## gas-phase reaction BiH2(NEt2) → BiH2(NHEt) + C2H4
ωB97M(2)//PBE0-D3(BJ) results
remark: not checked against measurements
activation enthalpy at 298 K (one step): 246.5 kJ/mol

## homogeneous gas reaction SiCl(CH<sub>3</sub>)<sub>3</sub> + SiCl<sub>2</sub> → CH<sub>3</sub>SiCl(CH<sub>3</sub>)SiCl<sub>2</sub>CH<sub>3</sub> (bond insertion)
CCSD(T)//ωB97X-D3(BJ) results
remark: the same calculation in ωB97M-V missed its lab check on activation energies
activation enthalpy at 298 K (from separated reactants, singlet path): 111.9 kJ/mol

## gas-phase reaction GeMe3(NHiPr) → GeMe3(NH2) + propene
ωB97M-V//PBE0-D3(BJ) results
remark: not checked against measurements
activation enthalpy at 298 K (one step): 267.0 kJ/mol
Gibbs energy of activation at 298 K and 1 bar (one step): 268 kJ/mol
Gibbs energy of activation at 500 K and 1 bar (one step): 269 kJ/mol
Gibbs energy of activation at 700 K and 1 bar (one step): 270 kJ/mol

## gas-phase reaction ZnMe(OEt) → ZnMe(OH) + C2H4
ωB97M-V//PBE0-D3(BJ) results
remark: not checked against measurements
activation enthalpy at 298 K (one step): 251.5 kJ/mol
Gibbs energy of activation at 298 K and 1 bar (one step): 251 kJ/mol
Gibbs energy of activation at 500 K and 1 bar (one step): 251 kJ/mol
Gibbs energy of activation at 700 K and 1 bar (one step): 250 kJ/mol